Calculated properties

crystal & theory & remark & ΔH of reaction at 298 K [kJ/mol] \\
\hline
gas-phase ligand exchange SiH(N(CH$_3$)$_2$)3 + BH$_3$ → SiH$_2$(N(CH$_3$)$_2$)2 + BH$_2$N(CH$_3$)$_2$ & PBE0-D3(BJ)//ωB97X-D3(BJ) & not checked against measurements & -101.3 \\